Calculated properties

| Formula | Symmetry | System | Theory | Remark | Result |
|---|---|---|---|---|---|
| atomic O on the Ir(100) surface | - | 1.7 O atoms/nm², most stable site | RPBE on rescaled rev-vdW-DF2 geometries | the same calculation in rev-vdW-DF2 missed its lab check on pure metals; the real surface reconstructs, unlike this one | adsorption energy E_ad of oxygen with μ_O = E(H2O) − E(H2) (gas-phase molecules, E_ad < 0 exothermic) 0.72 eV |
| α-Al2O3 | R-3c | interstitial Cu, charge +2, 1 unpaired electron, no free-carrier scattering, 1e20 defects/cm³, averaged over directions | PBEsol (partly with r2SCAN force constants) + T-matrix and Boltzmann transport | the same calculation in r2SCAN missed its lab check on dopants that give free carriers; the defect's scattering is probably a little low; leaves out scattering by the defect's spin or reorientation; sensitive to a small gap between the defect's levels | relative decrease in lattice thermal conductivity κ_L at 300 K 31 %; Δ(1/κ) at 300 K 12 m K/kW |